{"compound": "MnSrO2I", "space_group": "Cmcm, no. 63", "method": "Boltzmann equation in r2SCAN+U", "remark": "without scattering by spins", "r2SCAN+U Boltzmann-transport phonon thermal conductivity anisotropy factor (highest/lowest direction) at T = 300 K": 6.61, "smallest principal value of the lattice thermal conductivity tensor at 300 K from the Boltzmann transport equation with r²SCAN+U [W/(m·K)]": 1.19, "average κ_lat (r2SCAN+U, 300 K) [W/(m·K)]": 4.05}
{"compound": "NbMnLaSrO6", "space_group": "Pc, no. 7", "method": "Boltzmann equation in r2SCAN+U", "remark": "without scattering by spins", "r2SCAN+U Boltzmann-transport phonon thermal conductivity anisotropy factor (highest/lowest direction) at T = 300 K": 1.30, "smallest principal value of the lattice thermal conductivity tensor at 300 K from the Boltzmann transport equation with r²SCAN+U [W/(m·K)]": 2.33, "average κ_lat (r2SCAN+U, 300 K) [W/(m·K)]": 2.72}